Compound, Symmetry, Theory, Remark, "Energy of mixing ΔE_mix (reference states: HfTi2Nb3N6 and HfTi2Ta3N6, both in space group Pmm2) [meV atom⁻¹]"
NbTa2Ti2HfN6, Pmm2, r2SCAN meta-GGA, doubtful: the cell and its end members may not have kept one structure, -2.808